{"compound": "gaseous SiMe2Br2⁺", "system": "doublet, cation of: dibromodimethylsilane", "method": "ωB97X-D3(BJ)", "Hirshfeld charge on the Si atom [e]": 0.44, "Hirshfeld charge on each methyl ligand [e]": 0.06, "Hirshfeld charge on each Br atom [e]": 0.22, "Hirshfeld spin population on the Si atom": 0.01, "Hirshfeld spin population on each methyl ligand": 0, "Hirshfeld spin population on each Br atom": 0.50}
{"compound": "quartz (SiO2)", "space_group": "P3_221", "system": "H–Zr complex (H_i–Zr_Si), charge +1, atom: O with 1 H at 0.99 Å, 1 Si at 1.70 Å and 1 Zr at 2.13 Å, 1.0 Å from the defect", "method": "PBEsol ΔSCF on r2SCAN geometries", "remark": "such values missed their lab check", "core-level O 1s binding-energy shift (relative to the perfect crystal) [eV]": 2.73}
{"compound": "[010] symmetric tilt grain boundary with (305) boundary plane in C11b MoSi2", "method": "r2SCAN", "remark": "a lower structure may exist", "radius of the largest interstitial hole, to the nearest nucleus [Å]": 2.14}
{"compound": "180-degree domain wall lying in the (100) plane of tetragonal PbTiO3", "system": "at +2% biaxial strain across the polar axis", "method": "r2SCAN", "remark": "not checked against measurements", "change in polarization across the wall [μC/cm²]": 201.6}
{"compound": "pristine Pt(111)", "system": "tetrakis(dimethylamido)hafnium adsorbed on a full inhibitor layer of ethanol (bound by EtOH → C2H5O* + ½ H2; 4.2 per nm²), less one molecule per cell,, 1.67 nm² cell", "method": "optB88-vdW//r2SCAN+rVV10", "remark": "not checked against measurements", "molecular adsorption energy (negative if bound) [eV]": -1.53}
{"compound": "Mo", "space_group": "Im-3m", "system": "jump of one solute Ta atom into a neighboring Mo vacancy, 2.73 Å jump with fractional vector 0.5, 0.5, 0.5", "method": "PBEsol", "remark": "not checked against measurements", "energy barrier [eV]": 1.30}
{"compound": "an intermediate of the gas-phase silylation Ir(acac)(cod) + Si2H6 → Ir(SiH3)(cod) + SiH3OC(CH3)(CHC(CH3)(O))", "system": "singlet, whose only reacting bonds are the old Ir-O and the new Ir-Si; acac: acetylacetonate, cod: 1,5-cyclooctadiene", "method": "ωB97X-D3(BJ)", "Ir-O distance (bond that the reaction breaks) [Å]": 2.07, "Ir-O Mayer bond order (bond that the reaction breaks)": 0.82, "Si-Si distance (bond that the reaction breaks) [Å]": 3.00, "Si-Si Mayer bond order (bond that the reaction breaks)": 0.15, "Ir-Si distance (bond that the reaction forms) [Å]": 2.36, "Ir-Si Mayer bond order (bond that the reaction forms)": 0.92}
{"compound": "LaSi2", "space_group": "I4_1/amd", "system": "La interstitial (La_i)", "method": "r2SCAN", "relaxation volume (216-site supercell) [Å³]": 49.6, "distance from the defect atom to the nearest Si atom [Å]": 2.78, "Bader charge of the La defect atom [e]": 0.90}
{"compound": "m-HfO2 (001) slab in vacuum (P21/c, 8 cation layers)", "system": "in-plane lattice relaxed, with areas as cut, bare", "method": "r2SCAN+rVV10", "remark": "this method missed its lab check", "change from the bulk in the spacing between cation layers 1 and 2 (counted from the surface, mean of both faces) [%]": 0.9, "change from the bulk in the spacing between cation layers 2 and 3 (counted from the surface, mean of both faces) [%]": 3.3, "change from the bulk in the spacing between cation layers 3 and 4 (counted from the surface, mean of both faces) [%]": 1.1, "change from the bulk in the spacing between cation layers 4 and 5 (counted from the surface, mean of both faces) [%]": 2.7}
{"compound": "amorphous In-Ga-Zn-O (In:Ga:Zn = 1:4:1)", "system": "random atom, defect-free", "method": "r2SCAN ΔSCF", "remark": "not checked against measurements; a learned potential made the glass", "scatter (1σ) of the core-level Zn 2p binding-energy shift (over 4 sites) [eV]": 0.30}
{"compound": "polar orthorhombic HfO2 with both Sn substitution (3.12% of cation sites) and uncompensated O-site vacancies (1.56% of O sites)", "system": "stress-free, one quasi-random Hf31SnO63 cell, single domain, axis 1 the long one and 3 along the polarization as counted from fluorite", "method": "PBEsol", "remark": "not checked against measurements", "piezoelectric constant d33 [pm/V]": -1.7, "piezoelectric constant d31 [pm/V]": -2.9, "piezoelectric constant d32 [pm/V]": -2.4, "piezoelectric constant d15 [pm/V]": -3.0, "piezoelectric constant d24 [pm/V]": 7.8, "piezoelectric constant d33,f of a clamped film (along c) [pm/V]": -3.33}
{"compound": "InGaZnO4 in the amorphous phase", "system": "O atom (bonded to 3 In and 1 Ga; 3.48 Å from the defect) at an O vacancy (charge 0; the missing O was bonded to 1 In, 1 Ga and 1 Zn; nearest metals Zn at 1.7 Å, Ga at 1.7 Å, In at 2.5 Å, Ga at 2.6 Å and In at 2.9 Å)", "method": "HSE06 on r2SCAN geometries", "remark": "such values missed their lab check; a learned potential made the glass; includes a lasting rearrangement of the glass; the sign means little, as η is near 1", "quadrupole coupling C_Q of ¹⁷O [MHz]": -2.50}